Calculated properties

According to r2SCAN, Hf$_{5}$Ru$_{6}$Sn(001) (space group Immm) (thickness t = 6.8 Å) has a theoretical energy band gap of 0.00 eV.